Simulation summary

At the r2SCAN level, Zr27O49 in P3m1 (+0.8% biaxial strain in the (11-20) plane) shows a lattice strain perpendicular to the (11-20) planes of -0.772 %.
According to r2SCAN, Ga2In3BSb6 in P3m1, No. 156 (+2% biaxial strain in the (11-20) plane) has a lattice strain perpendicular to the (11-20) planes of -1.353 %.
According to HSE06, SrHOCl in P63mc, No. 186 (+2.25% biaxial strain in the (11-20) plane) has a lattice strain perpendicular to the (11-20) planes of -1.542 %.
At the r2SCAN level, AlSiSb in P3m1, No. 156 (+1.5% biaxial strain in the (11-20) plane) shows a lattice strain perpendicular to the (11-20) planes of -0.791 %.
According to r2SCAN, hexagonal diamond silicon (-2.4% biaxial strain in the (11-20) plane) has a lattice strain perpendicular to the (11-20) planes of 1.228 %.
At the r2SCAN level, alpha-molybdenum diboride (+1.5% biaxial strain in the (11-20) plane) shows a lattice strain perpendicular to the (11-20) planes of -0.814 %.
At the HSE06 level, CsSrCO3F in P-6m2 (-2% biaxial strain in the (11-20) plane) shows a lattice strain perpendicular to the (11-20) planes of 1.605 %.
According to r2SCAN, MoW9Ta2 in P-3m1, No. 164 (+1.6% biaxial strain in the (11-20) plane) has a lattice strain perpendicular to the (11-20) planes of -1.339 %.